Task: estimate the r²SCAN with spin–orbit coupling result for mobile electrons in Be₄TeO₇ (No. 216).
Answer: highest power factor normalised by the relaxation time at 300 K 2.4 ×10¹⁰ W/(m K² s), highest power factor normalised by the relaxation time at 600 K 6.7 ×10¹⁰ W/(m K² s) and highest power factor normalised by the relaxation time at 900 K 12 ×10¹⁰ W/(m K² s)